Simulation summary

compound & space group & system & method & remark & result \\
\hline
beryllium selenide & P$\bar{3}$m1 & - & PET-MAD-S 1.6+D3(BJ) (machine-learned potential) & - & lattice thermal conductivity at room temperature, averaged over x, y and z 37.07 W/m-K; phonon thermal conductivity perpendicular to the c-axis at room temperature 54.24 W/m-K; κ$_L$ along the c axis at room temperature 2.726 W/m-K; average lattice thermal conductivity of the isotopically pure crystal at room temperature 43.54 W/m-K \\
In$_2$Nb & P4/mmm & - & vdW-DF-C09 & - & formation energy 0.01 eV/atom \\
BaPdAs & P-6m2 & - & DFT-PBEsol & - & DOS near E$_F$ (about ±0.2 eV) 0.680 states/eV per atom; average Fermi velocity 4.132 10⁵ m/s; Drude plasma energy ħω_p averaged over directions 4.270 eV; in-plane Drude plasma frequency 5.135 eV; free-carrier plasma energy in the c direction 1.397 eV; orientation-averaged ρλ product 17.04 10⁻¹⁶ Ω m² \\
Sc2S3 & C2/m & -1.5% uniaxial strain along [010] & DFT-r2SCAN & - & longest Sc bond length in the first coordination shell 2.718 Å; average Poisson strain 0.365 % \\
CdCuOS & P4/nmm & - & MACE-MPA-0 (machine-learned potential) & - & incompressibility 53 GPa \\
GaLaCO & R$\bar{3}$m & - & SevenNet-l3i5+D3(BJ) (machine-learned potential) & - & formation energy -1.25 eV/atom \\
Sc3In3Al2N8 & P2/m & -3% uniaxial strain along [010] & CAM-B3LYP & - & calculated bandgap 6.01 eV \\
Pb$_3$Mg$_2$S$_5$ & R$\bar{3}$m & [1$\bar{1}$00] axis strained uniaxially by -1% & PBEsol0 & - & calculated bandgap 1.04 eV \\
Cu$_3$NiSc$_4$ & P4/mmm & - & DFT-PBEsol & - & lowest ω$_{opt}$(Γ) (< 0 if imaginary) 74.57 cm^-1; e-ph resistivity at room temperature (I ∥ ab) 20.11 μΩ-cm; phonon-limited resistivity along the c axis at room temperature 22.61 μΩ-cm; electron-phonon coupling constant λ 0.420; electronic mean free path ℓ at room temperature 4.535 nm \\
ordered Hg$_{0.75}$Zn$_{0.25}$Se$_{0.25}$Te$_{0.75}$ & Cm & - & DFT (LDA) & - & calculated bandgap 0.00 eV \\
TlTa$_3$ & P4/mmm & at p = 4.5 GPa & DFT-r2SCAN & - & DOS near E$_F$ (about ±0.2 eV) 0.490 states/eV per atom; average Fermi velocity 4.159 10⁵ m/s \\
In2Ga3As4Sb & R3m & +2% biaxial strain in the (0001) plane, other dimensions held & DFT-PBEsol & - & E$_{strain}$ 8.391 meV/atom; mean in-plane stress (negative in compression) 2.466 GPa \\
GaTiSc$_2$ & P4/mmm & using the Sc$_2$HfGa cell parameters & DFT-HSE06 & - & DOS near E$_F$ (about ±0.2 eV) 0.756 states/eV per atom; average Fermi velocity 3.842 10⁵ m/s \\
YCsSeTe & R3m & - & HSE06+BSE & - & binding energy of the lowest zero-momentum exciton 0.319 eV \\
dihafnium sulfide & P6$_3$/mmc & [11$\bar{2}$0] axis strained uniaxially by +1.2% & DFT (LDA) & - & E$_{strain}$ 1.050 meV/atom; uniaxial stress (tension positive) 1.850 GPa \\
RuOsSe$_4$ & P2$_1$/c & - & DFT-r2SCAN & - & polycrystalline shear wave velocity 3.417 km/s; elastic Debye temperature θ$_D$ 431.3 K \\
NaPbIrH6 & P3m1 & - & DFT-PBEsol & - & harmonic mean of the directional hole effective masses 0.953 m0; single-crystal elastic constant C11 64.47 GPa; single-crystal elastic constant C12 20.50 GPa; single-crystal elastic constant C13 7.98 GPa; single-crystal elastic constant C33 20.85 GPa \\
Ba2LuVO6 & Fm-3m & - & DFT-PBEsol & - & Poisson's ratio from the Hill-averaged bulk and shear moduli 0.260; polycrystalline longitudinal elastic wave velocity v$_l$ 6.130 km/s; polycrystalline shear wave velocity 3.491 km/s; elastic Debye temperature θ$_D$ 485.2 K \\
A15 V3Au & Pm-3n & on the lattice of V3Ga & DFT-HSE06 & - & DOS near E$_F$ (about ±0.2 eV) 0.476 states/eV per atom; spin polarization around the Fermi energy 45.88 %; largest on-site spin moment 0.646 Bohr magnetons \\
HgMgLiSb & F$\bar{4}$3m & - & SCAN+rVV10 & - & calculated minimum direct energy gap 0.297 eV \\
Ga$_4$Au$_4$Sc$_2$YLa & C2/m & - & DFT-PBEsol & - & average volume per atom 19.8 Å³ per atom \\
AuLu$_2$Hf & P4/mmm & - & PET-OMat-S (machine-learned potential) & - & single-crystal elastic constant C44 51.22 GPa; Poisson's ratio from the Hill-averaged bulk and shear moduli 0.294; polycrystalline longitudinal elastic wave velocity v$_l$ 3.160 km/s; polycrystalline shear wave velocity 1.706 km/s; elastic Debye temperature θ$_D$ 197.6 K \\
AlGa$_4$In$_2$P$_7$ & Imm2 & - & HISS & - & calculated bandgap 2.35 eV \\
Hf2ZnN & R-3m & - & DFT-r2SCAN & without LO-TO splitting & top zone-centre optical mode 528 cm^-1 \\